Simulation summary

r2SCAN run on tetragonal GeO2, W-for-Ge substitution (W_Ge) (remark: the spin is unsure; this charge state isn't settled) finished: W local moment for q = +1 (PAW sphere) = 0.89 μB
r2SCAN run on rhombohedral LaAlO3, W-for-Al substitution (W_Al) (remark: the spin is unsure) finished: W local moment for q = +1 (PAW sphere) = 1.49 μB, W local moment for q = 0 (PAW sphere) = 2.17 μB, W local moment for q = -1 (PAW sphere) = 1.49 μB